First-principles data

1. Cs₂Rb₂MgCd₃P₄ (space group Fmm2, orthorhombic): HSE06 (remark: doubtful: it includes the strain energy of another functional's geometry) energy of mixing from CsRbMg2P2 and CsRbCd2P2 in the P4mm structure -3.575 meV/atom